| Compound | Space group | Functional | Electronic specific heat coefficient γ calculated with r2SCAN [mJ/(mol K²)] |
|---|---|---|---|
| SrCuAl3 | I4mm, no. 107 | r2SCAN with the coupling to phonons | 5.34 |
| Zr5Ge3 | P6_3/mcm, no. 193 | r2SCAN with the coupling to phonons | 9.37 |
| NdBi2 | Cmce, no. 64 | r2SCAN with the coupling to phonons | 3.05 |
| Ti2Nb2In | I4/mmm, no. 139 | r2SCAN with the coupling to phonons | 16.77 |
| SrPd2Sn | R-3m, no. 166 | r2SCAN with the coupling to phonons | 6.22 |
| ScHf3C4 | Pm-3m, no. 221 | r2SCAN with the coupling to phonons | 6.19 |
| Ti4SiN3 | R-3m, no. 166 | r2SCAN with the coupling to phonons | 10.99 |
| Sc4TiTaMo4C10 | R-3m, no. 166 | r2SCAN with the coupling to phonons | 52.95 |
| anti-Th3P4-type Pr4As3 | - | r2SCAN with the coupling to phonons | 32.77 |
| Nb6MoB8C3 | P-3m1, no. 164 | r2SCAN with the coupling to phonons | 23.14 |
| ScNbC2 | R-3m, no. 166 | r2SCAN with the coupling to phonons | 1.59 |
| TiPt6Sn | I4/mmm | r2SCAN with the coupling to phonons | 5.67 |
| Zr2Nb4In | P4/nmm, no. 129 | r2SCAN with the coupling to phonons | 38.41 |
| HfIrSn | F-43m, no. 216 | r2SCAN with the coupling to phonons | 12.87 |
| TlBaCu4Se4 | Cmmm, no. 65 | r2SCAN with the coupling to phonons | 20.10 |
| CaNiCuP2 | I-4m2, no. 119 | r2SCAN with the coupling to phonons | 3.53 |